HSEsol predicts that a neutral Al vacancy (VAl) in w-aluminum nitride (simulation box of 36 atoms) has a calculated widest gap near the Fermi level of 2.969 eV, a calculated gap between filled and empty levels of 0.881 eV, a net spin moment of the cell of 3 μB and a largest spin moment on one atom of 0.491 μB. In experiments on undoped AlN (wurtzite, P63mc), the band gap is 6.28 eV (300 K).
DFT-PBEsol gives a sheet of SnGeSb4Se8 an energy of formation of -0.3 eV/atom.
PBE+D3(BJ) predicts that rhombohedral ordered Zn0.5Hg0.5Te in No. 160 (remark: doubtful: it includes the strain energy of another functional's geometry) has an energy of formation of -0.2 eV/atom.
DFT-PBE gives Ge replacing Al (GeAl) in orthorhombic cesium aluminum hydride in No. 62 (substitution level 1/4) (remark: doubtful) a substitution energy of 2.0 eV.
DFT-PBEsol predicts that monoclinic Sn2GeSiO8 in No. 6 has a calculated band gap of 1.5 eV.
DFT (LDA) gives a 2D form of trigonal ordered SnSe0.5S1.5 in No. 164 (1-layer slab) a hole mass (harmonic mean over directions) of 0.426 m_e.
PBEsol+D3 predicts that B replacing C (BC) in monoclinic SiCO4 in No. 4 (substitution level 1/4) has a calculated widest gap near the Fermi level of 6.160 eV and a calculated gap between filled and empty levels of 0.000 eV.
DFT-PBEsol gives chalcopyrite copper indium diselenide in No. 122 a lattice constant a of 5.774 Å and a lattice constant c of 11.59 Å. In experiments on it, a = 5.783 Å (chalcopyrite).